First-principles data

* Cd8SeTe7 [P3m1], As substituting for Se, 1 in 4: r²SCAN substitutional energy 2.06 eV
* γ-TiAl [P4/mmm], Ag substituting for Ti, 1 in 16: optB88-vdW (remark: doubtful: it includes the strain energy of another functional's geometry) substitutional energy 1.15 eV
* Y3AsTe2 [P-3m1, No. 164], scandium atom occupying an yttrium lattice site (Sc_Y) (next to 3 As and 3 Te), on 1 of 12 sublattice sites: TM (remark: doubtful: it includes the strain energy of another functional's geometry) substitutional energy 0.58 eV
* BaSi6 [Cmcm, No. 63], indium atom occupying a silicon lattice site (In_Si) (site 2 of 3), on 1 of 36 sublattice sites: HSE substitutional energy 0.24 eV
* Mg3Nb6O11 [P-3m1, No. 164], scandium atom occupying a magnesium lattice site (Sc_Mg) (4-fold site), on 1 of 6 sublattice sites: r²SCAN (remark: doubtful) substitutional energy -0.97 eV
* Zr6AuGa [Pm-3, No. 200], aluminum atom occupying a gallium lattice site (Al_Ga), on 1 of 4 sublattice sites: r²SCAN substitutional energy 0.25 eV
* Hf3Zr5N8 [P-1], O substituting for N (site 2 of 4), 1 in 16: HSE (remark: doubtful: it includes the strain energy of another functional's geometry) substitutional energy -1.12 eV
* 2H-YCuO2, bismuth atom occupying a copper lattice site (Bi_Cu), on 1 of 8 sublattice sites: r²SCAN substitutional energy 1.82 eV
* 1T-TaS2 [P-3m1], Ga substituting for Ta, 1 in 9: optB88-vdW (remark: doubtful: it includes the strain energy of another functional's geometry) substitutional energy 2.01 eV
* Ba3CaRu2O9 [P6_3/mmc, No. 194], molybdenum atom occupying a ruthenium lattice site (Mo_Ru), on 1 of 4 sublattice sites: r2SCAN+rVV10 (remark: not the ground state; doubtful: it includes the strain energy of another functional's geometry) substitutional energy -4.22 eV
* Hf3Ta2S3Se7 [P3m1, No. 156], iodine atom occupying a selenium lattice site (I_Se) (site 4 of 7), on 1 of 21 sublattice sites: DFT-LDA (remark: doubtful: it includes the strain energy of another functional's geometry) substitutional energy 0.06 eV
* La3Y5S8 [R-3m], P substituting for S (next to 2 La and 4 Y), 1 in 16: DFT-LDA (remark: doubtful: it includes the strain energy of another functional's geometry) substitutional energy 1.00 eV
* Cd3Zn5Te8 [Pmm2, No. 25], bismuth atom occupying a tellurium lattice site (Bi_Te) (site 5 of 6), on 1 of 16 sublattice sites: r²SCAN (remark: doubtful) substitutional energy 1.96 eV
* ScTi2Ru3 [P4/mmm], Ni substituting for Ru (next to 6 Ru and 8 Ti), 1 in 12: r2SCAN+rVV10 substitutional energy 0.73 eV
* TaNb3Al12 [P2/m], Ge substituting for Al (site 1 of 6), 1 in 24: GGA-PBEsol substitutional energy 0.46 eV
* B2 WMo, tantalum atom occupying a tungsten lattice site (Ta_W), on 1 of 16 sublattice sites: TM (remark: doubtful: it includes the strain energy of another functional's geometry) substitutional energy -0.65 eV